hexagonal Sc2Ge (space group P63/mmc) / DFT (PBEsol) (remark: without LO-TO splitting) / highest zone-center phonon frequency: 271 cm⁻¹